Computed values

Calculations on GaCdPt<sub>4</sub>Y<sub>2</sub> (P-3m1) with HSE06 hybrid DFT yield a calculated band gap of 0.0 eV.